{"compound": "FeHfBr6", "space_group": "C2/c", "method": "r²SCAN+U+rVV10", "nearest-neighbour Hf–Br distance [Å]": 2.60, "nearest-neighbour Fe–Br distance [Å]": 2.63}
{"compound": "CuV2O6", "space_group": "C2/c", "method": "r²SCAN", "hydrostatic pressure coefficient of the energy gap [meV/GPa]": -4.9, "computed band gap volume deformation potential [eV]": 0.31, "computed derivative of the smallest direct gap with respect to ln V [eV]": 0.31, "volume dependence of the magnetic moment, ∂ln m/∂ln V": 0.02, "bulk modulus B [GPa]": 63.3}
{"compound": "Ba6AgAu2N", "space_group": "R3", "method": "r²SCAN", "average atomic basin volume of barium from Bader analysis [Å^3]": 37.7, "average atomic basin volume of silver from Bader analysis [Å^3]": 47.6, "average atomic basin volume of gold from Bader analysis [Å^3]": 50.4, "average atomic basin volume of nitrogen from Bader analysis [Å^3]": 22.2}
{"compound": "VNi2Ru", "space_group": "P4/mmm", "method": "r²SCAN", "plasma frequency ω_p [eV]": 3.93, "root-mean-square Fermi velocity [×10⁵ m/s]": 4.02, "ρ_0λ product [×10⁻¹⁶ Ω m²]": 14.3, "min. plasma freq. [eV]": 3.33, "maximum plasma frequency [eV]": 4.91, "resistivity scaling figure of merit ρλ for the best axis [×10⁻¹⁶ Ω m²]": 9.75}
{"compound": "Ba4RhCu2Zn", "space_group": "P-6m2", "method": "r²SCAN+rVV10", "V_zz(Rh) [×10²¹ V/m²]": 5.77, "asymmetry parameter η of the Rh EFG tensor": 0.00, "V_zz(Zn) [×10²¹ V/m²]": 4.51, "asymmetry parameter η of the Zn EFG tensor": 0.00, "abs(C_Q) for Zn [MHz]": 13.3, "maximum zinc nuclear quadrupole resonance (NQR) frequency [MHz]": 3.99}
{"compound": "Na4IrSbO6", "space_group": "C2", "method": "r²SCAN shifted to the HSE06 gap", "optical absorption edge at 1 μm⁻¹ (direct transitions only) [eV]": 3.43, "computed E_onset − E_g [eV]": 0.57, "optical absorption edge at 10 μm⁻¹ (direct transitions only) [eV]": 3.88, "absorption coefficient at 589 nm from direct transitions [per μm]": 0.00, "ideal solar cell efficiency for a 0.5 μm thick absorber with direct absorption only [%]": 1.7}
{"compound": "HfNi2Al5", "space_group": "I4/mmm", "method": "r²SCAN", "nearest-neighbour Ni–Al distance [Å]": 2.40, "nearest-neighbour Hf–Al distance [Å]": 2.81}
{"compound": "Li2USeS2", "space_group": "C2/m", "method": "r²SCAN", "atomic volume [Å³/atom]": 21.1}
{"compound": "La3Ir4Ga2", "space_group": "C2/m", "method": "r²SCAN", "L* (CIELAB colour)": 77, "redness (a*)": 2, "b* (CIELAB color)": 2, "C*_ab": 3}
{"compound": "ScCrZn4", "space_group": "F-43m", "method": "r²SCAN", "ε_2 at 3 eV excluding the intraband (Drude) term": 19, "ε_2 at 5 eV excluding the intraband (Drude) term": 9.2}
{"compound": "MgHf3Pd12", "space_group": "P4/mmm", "method": "r²SCAN", "modulus of rigidity [GPa]": 81.2, "elastic modulus [GPa]": 211, "Poisson's ratio (μ)": 0.30, "mass per unit volume [g cm⁻³]": 12.2, "bulk modulus B [GPa]": 176, "universal anisotropic index": 0.40}
{"compound": "LaAu4In2", "space_group": "I4/mmm", "method": "r²SCAN", "plasma frequency ω_p [eV]": 4.54, "root-mean-square Fermi velocity [×10⁵ m/s]": 7.46, "ρ_0λ product [×10⁻¹⁶ Ω m²]": 18.6, "min. plasma freq. [eV]": 4.34, "maximum plasma frequency [eV]": 4.64, "resistivity scaling figure of merit ρλ for the best axis [×10⁻¹⁶ Ω m²]": 17.4}